Computed values

We ran ωB97M-V//ωB97X-D3(BJ) on the gas-phase ion-pair formation e⁻ + TiCl3(NSi2H6) → TiCl3⁻ + NSi2H6⁺ (rearranged) + e⁻ (remark: not checked against measurements; far from the other functionals) and found that its thermochemical onset at 0 K is 7.11 eV.
When the gas-phase dissociative electron attachment e⁻ + EtNH2 → C2H5 + NH2⁻ (parent molecule: ethylamine) is calculated with r2SCAN-D4//ωB97X-D3(BJ) (remark: not checked against measurements), the thermochemical onset at 0 K is 2.70 eV.
When dissociative ionization of gaseous Ir(CO)(NH$_3$) by electron impact to give Ir(CO) + NH$_3$⁺ + 2 e⁻ is calculated with CCSD(T)//ωB97X-D3(BJ) (remark: not checked against measurements), the thermochemical onset at 0 K is 11.92 eV.
When the gas-phase ion-pair formation e⁻ + MoO2Cl(NMe2) → MoO2Cl⁻ + NMe2⁺ + e⁻ is calculated with r2SCAN-D4//ωB97X-D3(BJ) (remark: not checked against measurements; a ground state's spin is unsure; the ion is taken intact, though it has a lower isomer), the thermochemical onset at 0 K is 9.91 eV.
When the gas-phase ion-pair formation e⁻ + HNEt2 → CH3CHNHCH2CH3⁺ + H⁻ + e⁻ (parent molecule: diethylamine) is calculated with PBE0-D3(BJ)//ωB97X-D3(BJ) (remark: not checked against measurements), the thermochemical onset at 0 K is 8.37 eV.
When the gas-phase dissociative electron attachment e⁻ + NH2Br → NH2 + Br⁻ is calculated with CCSD(T)//ωB97X-D3(BJ) (remark: not checked against measurements), the thermochemical onset at 0 K is -1.15 eV.
When the gas-phase DEA reaction e⁻ + SeH → Se⁻ + H is calculated with PBE0-D3(BJ)//ωB97X-D3(BJ) (remark: not checked against measurements), the thermochemical onset at 0 K is 1.18 eV.
We ran ωB97M-V//ωB97X-D3(BJ) on the gas-phase ion-pair formation e⁻ + AuMe(CNMe) → AuMe⁺ + CNMe⁻ (as loosely held pieces) + e⁻ (CNMe: methyl isocyanide) (remark: not checked against measurements) and found that its thermochemical onset at 0 K is 11.24 eV.